First-principles data

crystal  system  theory  remark  result
ring opening of adsorbed cyclo[C(CHC)CCCHCH] to CCHCHC(C)CHC* on Ru(0001)  -  optB88-vdW//rev-vdW-DF2  the same calculation in rev-vdW-DF2 missed its lab check  activation barrier from the adsorbed reactant 0.35 eV
the reaction cyclo[CCCHCHCH]* → CCHCHCHC* on Mo(110) precovered with 10.7 O per nm²  1.12 nm² cell  r2SCAN+rVV10//rev-vdW-DF2  the same calculation in rev-vdW-DF2 missed its lab check on clean surfaces' barriers; the layer has a lower arrangement that the search missed; the barrier may be far too high, as the path may not begin at the reactant's lowest pose; the layer rearranges into a higher form than its reference, and a lower one may exist  activation barrier from the adsorbed reactant 1.09 eV; energy of the transition state less that on the clean surface, both relative to the gas 1.41 eV